Simulation summary

CaMg2S3 [P-3m1], neutral Ca vacancy, 24-atom cell | r²SCAN | average outward relaxation of the first-neighbor shell around the defect 0.036 Å | maximum change in position of a host atom 0.058 Å
InGaAs2 [Pmm2], neutral Ga vacancy (site 1 of 2), 24-atom cell | r²SCAN | average outward relaxation of the first-neighbor shell around the defect -0.254 Å | maximum change in position of a host atom 0.442 Å